DFT results

| Crystal | Symmetry | System | Theory | Result |
|---|---|---|---|---|
| Ge (germanium) | Fd-3m | ordered S-for-Ge substitution (1 per 16 Ge sites), neutral Ge15S supercell, space group F-43m, (111)[11-2] shear, all other stress components relaxed | DFT-r2SCAN | change in volume when sheared to 1.4% strain 0.0 %; change in volume when sheared to 3.5% strain 0.1 %; change in volume when sheared to 7% strain -0.2 %; change in volume when sheared to 10.5% strain -0.5 %; change in volume when sheared to 14% strain -0.8 %; change in volume when sheared to 17.5% strain -1.2 % |
| PtAl2 (platinum dialuminide) | Fm-3m | fluorite structure, P = 8 GPa, (001)[110] shear, remaining stress components relaxed, shear stress and strain measured from the hydrostatically compressed reference | DFT-r2SCAN | change in volume when sheared to 1.4% strain 0.0 %; change in volume when sheared to 3.5% strain 0.0 %; change in volume when sheared to 7% strain -0.1 % |
| BaF2 | Fm-3m | fluorite-type structure, in tension along [111], other stresses relaxed | DFT-r2SCAN | volume change at 15% tensile strain 7.5 %; volume change at 17.5% tensile strain 9.2 %; volume change at 20% tensile strain 11.2 % |
| MgAl2O4 (magnesium aluminium oxide) | Fd-3m | spinel, [110] tension, all other stress components relaxed | DFT-r2SCAN | volume change at 15% tensile strain 2.9 % |
| Sn (elemental tin) | I41/amd | β-Sn-type lattice sheared on (010) toward [001], with every other stress component relaxed | DFT-r2SCAN | change in volume when sheared to 7.9% strain 0.3 %; change in volume when sheared to 8.8% strain 0.5 %; change in volume when sheared to 10.5% strain 0.7 % |
| BAs (boron monoarsenide) | F-43m | sheared along [11-2] on the (111) plane with hydrostatic pressure held at 8 GPa, remaining stresses relaxed, stress and strain referenced to the hydrostatically compressed crystal | DFT-r2SCAN | change in volume when sheared to 42% strain -2.6 %; change in volume when sheared to 45.5% strain -3.0 %; change in volume when sheared to 49% strain -3.3 %; change in volume when sheared to 52.5% strain -3.6 %; change in volume when sheared to 56% strain -4.1 % |
| TiSi2 (titanium disilicide) | Cmcm | C49 structure, axes a < c < b, shear on (010) along [001], all other stresses relaxed | DFT-r2SCAN | change in volume when sheared to 1.4% strain 0.0 %; change in volume when sheared to 3.5% strain 0.2 %; change in volume when sheared to 7% strain 0.7 %; change in volume when sheared to 10.5% strain 1.5 %; change in volume when sheared to 14% strain 2.6 %; change in volume when sheared to 17.5% strain 3.7 % |